Calculated properties

The etch step (*Si)2(*SiF)GeF → the surface without it + GeF2(g) (GeF2 leaving, with its neighbour's F; Ge in place of the reacting Si atom) on Si(100)-(2×1):F with one F on each dimer atom (1.18 nm² slab cell) was studied in rev-vdW-DF2//r2SCAN+rVV10 (remark: r2SCAN+rVV10 missed its lab check on barriers; a higher saddle may lie on the way; for the first to leave a perfect terrace; the saddle covers only part of the step; the saddle may be that of another motion), where its activation barrier equals 3.64 eV, its reverse barrier height referenced to an intermediate equals 0.31 eV and its overall barrier height with desorption, max(Ej − Ei) for state j after state i equals 4.06 eV.
The reaction (O)2Hf(C5H5)(NMe2)* + H2O → (O)2Hf(C5H5)(OH)* + HNMe2 (co-reactant's ligand exchange; following O-H* + HfCp(NMe2)3 → O-Hf(C5H5)(NMe2)2* + HNMe2 and then O-H* + O-Hf(C5H5)(NMe2)2* → (O)2Hf(C5H5)(NMe2)* + HNMe2; the grafted Hf is bonded to three O of the surface) on monoclinic HfO2(-111) with hydroxyl coverages of 2.3 OH/nm² (terminal) and 2.3 OH/nm² (bridging) (in-plane supercell area 1.31 nm²) was studied in RPBE//r2SCAN+rVV10 (remark: r2SCAN+rVV10 missed its lab check on barriers; the barrier may be largely the molecule's release from another site), where its forward reaction barrier from the adsorbed state equals 0.58 eV, its transition state energy with respect to the isolated reactants equals 0.02 eV, its reverse barrier from the adsorbed products equals 1.44 eV and its overall kinetic barrier for reaction and desorption (largest cumulative climb between any state and a later one) equals 0.58 eV.
Within rev-vdW-DF2//r2SCAN+rVV10, the reaction GeH4 → GeH3* + H* on non-crystalline Al2O3 with 7.2 surface OH groups per square nanometer (in-plane cell area 1.11 nm²) (remark: r2SCAN+rVV10 missed its lab check on barriers; includes a surface proton's move; one patch of a glass that a learned potential made; the slab has a lower form) is found to have a transition-state energy relative to the adsorbed state of 1.32 eV.
The reaction [C5H7O2]* + Mo(C6H6)2 → [C5H7O2]Mo(C6H6)* + C6H6 at a full inhibitor layer of acetylacetone (enol) (bound by Hacac → C5H7O2* + ½ H2; 3.4 per nm²) on bare (100) face of TiN (in-plane cell area 1.78 nm²) was studied in r2SCAN+rVV10 (remark: not checked against measurements; a higher saddle may lie on the way; a spectator ligand has slipped on or left its metal; an unconfirmed saddle; its electronic state is in doubt), where its transition-state energy relative to the adsorbed state equals 4.03 eV.
Within rev-vdW-DF2//r2SCAN+rVV10, the etch step (*GeH)(*Si)2SiF + HF(g) + H2O(g) → (*Si)2SiF2 + *GeH2 + H2O(g) (HF breaking the Si-Ge dimer bond, with H2O as the proton's relay) on Si0.5Ge0.5(100)-(2×1), with one H on each dimer atom (at the Si that starts bonded to F at 1.62, Si at 2.35, Si at 2.36 and Ge at 2.46 Å, whose 2.46 Å bond breaks, 1.22 nm² cell) (remark: r2SCAN+rVV10 missed its lab check on barriers; one random arrangement of the alloy) is found to have a ΔE‡ relative to the adsorbed reactants of 0.78 eV, a barrier height relative to the separated reactants of -0.02 eV, a reverse barrier from the adsorbed products of 1.52 eV and an overall barrier height (greatest energy of any state above any preceding one, desorption steps included) of 0.79 eV.
The reaction aniline → C6H6N* + H* (by C-H scission) on Ru(0001) surface with a full monolayer of hydrogen adsorbed at fcc sites (in-plane cell area 1.01 nm²) was studied in rev-vdW-DF2//r2SCAN+rVV10 (remark: r2SCAN+rVV10 missed its lab check on barriers), where its transition-state energy relative to the adsorbed state equals 2.17 eV and its TS energy relative to separated reactants equals 1.49 eV.
The etch step (*O)3Si(CH3) + HF(g) → (*O)2SiF(CH3) + *OH (HF breaking the Si-O back bond) on a-SiO2 (4.1 Si-CH3/nm²) (reacting Si initially has nearest neighbors O at 1.62, 1.64 and 1.67 Å and C at 1.85 Å and loses its bond to the one at 1.62 Å, 1.45 nm² cell) was studied in rev-vdW-DF2//r2SCAN+rVV10 (remark: r2SCAN+rVV10 missed its lab check on barriers; may include the release of crowding strain; one patch of a glass that a learned potential made; one site of one small amorphous model), where its ΔE‡ relative to the adsorbed reactants equals 1.05 eV, its barrier height relative to the separated reactants equals 0.65 eV and its Ea,rev equals 0.80 eV.
The reaction C3H9Si* + H2 → C3H10Si + H* at a full inhibitor layer of (dimethylamino)trimethylsilane (bound by SiMe3(NMe2) + H* → SiC3H9* + C2H7N; 3.4 per nm²) on non-crystalline TiO2 with 4.1 surface OH groups per square nanometer (in-plane cell area 1.46 nm²) was studied in HSE06-D3(BJ)//r2SCAN+rVV10 (remark: r2SCAN+rVV10 missed its lab check on layers' densities and losses; one patch of a glass that a learned potential made), where its transition-state energy relative to the adsorbed state equals 2.21 eV, its TS energy relative to separated reactants equals 2.11 eV, its ΔE, separated reactants → adsorbed products equals 0.63 eV, its ΔE, separated reactants → separated products equals 1.11 eV and its by-product desorption energy equals 0.48 eV.
The reaction MoO2Cl* → MoO2* + Cl* (further dissociation; following MoO2Cl2 → MoO2Cl* + Cl*; the grafted Mo is bonded to four Co of the surface) on adsorbate-free Co(0001) (in-plane supercell area 0.84 nm²) was studied in RPBE//r2SCAN+rVV10 (remark: not checked against measurements), where its activation barrier equals 0.81 eV and its Ea,rev equals 0.05 eV.
Within rev-vdW-DF2 on r2SCAN+rVV10 geometries, the reaction Ca-O + H2O → Ca-OH + H-O of one molecule with one Ca-O bond in a-CaMgSi2O6 (for the bond with the lowest-energy transition state found) (remark: barely checked against measurements; a learned potential made the glass; probably about 0.2 eV too low, to judge by coupled cluster on molecules; the search is unsure in glasses with a metal; the molecule may have easier ways to react) is found to have an energy barrier relative to the most stable pre-reaction complex at the bond of 0.23 eV.
The reaction Hf(NEtMe)4 → HfC12H32N4* (in which the surface's N-Si bond parts; Hf(NEtMe)4 = tetrakis(ethylmethylamido)hafnium) on NH2/NH-terminated amorphous Si3N4 (4.3 NH2/nm², 4.3 NH/nm²) (in-plane cell area 2.33 nm²) was studied in rev-vdW-DF2//r2SCAN+rVV10 (remark: r2SCAN+rVV10 missed its lab check on barriers; its edge-sharing tetrahedra may be unusually reactive; one patch of a glass that a learned potential made; other bonds change too; the slab has a lower form), where its transition-state energy relative to the adsorbed state equals 1.37 eV and its TS energy relative to separated reactants equals 0.38 eV.
Within RPBE//r2SCAN+rVV10, the reaction HfCp2Me2 → Hf(C5H5)2Me* + Me* (HfCp2Me2 = bis(cyclopentadienyl)dimethylhafnium) on clean platinum (111) surface (in-plane cell area 1.07 nm²) (remark: r2SCAN+rVV10 missed its lab check on barriers; a lower path may exist; a lower, reacted state exists; its electronic state is in doubt) is found to have a transition-state energy relative to the adsorbed state of 0.45 eV.
Within HSE06-D3(BJ)//r2SCAN+rVV10, the etch step (*Ge)(*GeH)2GeH + HBr(g) → (*Ge)(*GeH)GeHBr + *GeH2 (HBr breaking the Ge-Ge chain bond) on Ge(110), with one H on each top Ge atom (1.36 nm² cell) (remark: r2SCAN+rVV10 missed its lab check on barriers) is found to have a ΔE‡ relative to the adsorbed reactants of 1.79 eV, a barrier height relative to the separated reactants of 1.57 eV, an Ea,rev of 1.38 eV and an overall energy barrier (largest rise from any state to a later one) of 1.79 eV.
Within ωB97M-V//r2SCAN+rVV10, the ligand transfer F* + SiCl4 → Cl* + SiFCl3, which hands Cl to a top Zn atom (originally bonded to 4 F and 1 O) on F-terminated wurtzite ZnO(10-10) with 11.9 F/nm² (1.34 nm² slab cell) (remark: r2SCAN+rVV10 missed its lab check on barriers; the surface is metastable, as it has a lower form) is found to have an intrinsic barrier from the adsorbed state of 0.60 eV, a TS energy relative to separated reactants of 0.06 eV, a reverse barrier from the adsorbed products of 1.56 eV and an overall barrier height with desorption, max(Ej − Ei) for state j after state i of 0.60 eV.
The reaction Si-CH3 + NH3 → Si-NH2 + CH4 of one molecule with one Si-CH3 bond in Si22C22O33H66 model of organosilicate glass (SiCOH) with a methyl-to-silicon ratio of 1 (for the bond with the lowest-energy transition state found) was studied in PBE0-D3(BJ) on r2SCAN+rVV10 geometries (remark: barely checked against measurements; the glass is a bond-switching model; probably about 0.2 eV too low, to judge by coupled cluster on molecules; the molecule may have easier ways to react), where its energy barrier relative to the most stable pre-reaction complex at the bond equals 1.99 eV.
The etch step HF(g) → F (on 1 Ti) + H (on 1 Si) (HF breaking its H-F bond) on bare C54-TiSi2(001) (1.57 nm² slab cell) was studied in r2SCAN+rVV10 (remark: not checked against measurements; a barrierless path may exist; the surface is metastable, as it has a lower form), where its intrinsic barrier from the adsorbed state equals 0.03 eV, its TS energy relative to separated reactants equals -0.70 eV and its reverse reaction barrier equals 1.49 eV.
Within HSE06-D3(BJ)//r2SCAN+rVV10, the reaction O-H* + SnCl4 → O-SnCl3* + HCl on NH2/OH/NH-terminated amorphous Si2N2O (1.7, 3.4 and 3.4 groups/nm², respectively) (in-plane cell area 1.18 nm²) (remark: r2SCAN+rVV10 missed its lab check on barriers; its edge-sharing tetrahedra may be unusually reactive; one patch of a glass that a learned potential made; the slab has a lower form) is found to have a transition-state energy relative to the adsorbed state of 0.95 eV and a TS energy relative to separated reactants of -0.41 eV.
The reaction Ti-O + H2O → Ti-OH + H-O of one molecule with one Ti-O bond in a-SrTiO3 (for cleavage of an individual 1.76 Å Ti–O bond chosen for a low-lying transition state, target Ti bearing 5 O, departing O shared by 1 Ti and 2 Sr at 96° and 141° to that bond) was studied in PBE0-D3(BJ) on r2SCAN+rVV10 geometries (remark: barely checked against measurements; a learned potential made the glass; other bonds change too; probably about 0.2 eV too low, to judge by coupled cluster on molecules; the search is unsure in glasses with a metal; includes the molecule's move from another atom, where it may react more easily; the attacked bond doesn't fully break), where its energy barrier relative to the most stable pre-reaction complex at the bond equals 0.15 eV.
Within HSE06-D3(BJ)//r2SCAN+rVV10, the reaction C2H5* + H* → C2H6(g) (recombinative desorption) at two bonded surface atoms (Ga-C2H5 and N-H) on otherwise adsorbate-free GaN(10-10) surface (in-plane supercell area 1.32 nm²) (remark: r2SCAN+rVV10 missed its lab check on barriers) is found to have an activation barrier of 2.45 eV and a reverse barrier from the adsorbed products of 1.05 eV.
The reaction SiMe3(NMe2) → SiMe3* + NMe2* (dissociative adsorption) on Mo(110) with a 0.5 ML p(2×1) O overlayer in threefold hollow sites (in-plane supercell area 1.12 nm²) was studied in RPBE//r2SCAN+rVV10 (remark: r2SCAN+rVV10 missed its lab check on barriers), where its forward reaction barrier from the adsorbed state equals 0.93 eV, its transition state energy with respect to the isolated reactants equals 1.84 eV, its Ea,rev equals 1.34 eV and its overall energy barrier (largest rise from any state to a later one) equals 1.84 eV.
The reaction Al (adatom) + Si (top layer) → Al (top layer) + Si (adatom) (an adatom's exchange into the top layer) on clean Si0.5Ge0.5(001)-(2×1) surface of a layer commensurate with the silicon lattice (−2.0% in-plane strain) (in-plane supercell area 2.36 nm²) was studied in r2SCAN+rVV10 (remark: not checked against measurements; one random arrangement of the alloy), where its activation barrier equals 1.37 eV and its Eb,rev from an intermediate state equals 0.85 eV.
Within RPBE//r2SCAN+rVV10, the reaction H2S(g) → SH* + H* (dissociative adsorption; SH goes to the In atom and H to the P atom) at two top atoms that surface each other across a trough (bare In and bare P) on clean (110) InP (A_cell = 1.47 nm²) (remark: r2SCAN+rVV10 missed its lab check on barriers) is found to have a barrier height ΔE‡ referenced to the adsorbed reactant state of 0.20 eV, an ETS relative to the separated reactants of -0.12 eV and an Ea,rev of 0.26 eV.
The reaction MoO2(acac)2 → MoO2(acac)* + acac* (MoO2(acac)2 = bis(acetylacetonato)dioxomolybdenum) on amorphous WO3 with an OH density of 4.1 nm⁻², as a model of native W oxide (in-plane cell area 1.46 nm²) was studied in rev-vdW-DF2//r2SCAN+rVV10 (remark: r2SCAN+rVV10 missed its lab check on barriers; from a constrained structure, not a true saddle; one patch of a glass that a learned potential made), where its transition-state energy relative to the adsorbed state equals 1.69 eV and its TS energy relative to separated reactants equals 0.38 eV.
The reaction OctSH → C8H17S* + H* (by S-H scission; OctSH = 1-octanethiol) on clean tungsten (110) surface (in-plane cell area 1.48 nm²) was studied in optB88-vdW//r2SCAN+rVV10 (remark: r2SCAN+rVV10 missed its lab check on barriers; crowded by its periodic images), where its transition-state energy relative to the adsorbed state equals 0.26 eV and its TS energy relative to separated reactants equals -2.04 eV.
Within optB88-vdW//r2SCAN+rVV10, the reaction Si-H* + BuSH → Si-SBu* + H2 (BuSH = butanethiol) on 4H-SiC(0001) slab with every top-layer silicon atom terminated by one hydrogen atom (in-plane cell area 0.98 nm²) (remark: r2SCAN+rVV10 missed its lab check on barriers; on the hexagonally stacked one of this polytype's two terraces) is found to have a transition-state energy relative to the adsorbed state of 2.26 eV and a TS energy relative to separated reactants of 1.75 eV.